- ordered Mg$_{2}$Ge$_{0.5}$Si$_{0.5}$O$_{4}$ (P3m1): rigid-ion Morse (force field) Hill shear modulus 49.32 GPa, polycrystalline Young's modulus (Hill) 128.7 GPa, elastic stiffness constant C$_{11}$ 145.7 GPa, elastic stiffness constant C$_{12}$ 80.88 GPa, elastic stiffness constant C$_{13}$ 64.83 GPa, elastic stiffness constant C$_{33}$ 311.9 GPa